Formula	Functional	Result
cubic OsSi (110)/cubic AlP (110) heterointerface	r²SCAN+rVV10 with HSE06 band edges	valence band offset (OsSi relative to AlP) 1.67 eV; conduction band offset (OsSi relative to AlP) 0.197 eV
rhombohedral TlBiS2 (01-12)/rhombohedral Sb2Te3 (0001) heterointerface, coincidence cell 2	r²SCAN+rVV10 with HSE06 band edges	valence band offset (TlBiS2 relative to Sb2Te3) -0.109 eV; conduction band offset (TlBiS2 relative to Sb2Te3) 0.0762 eV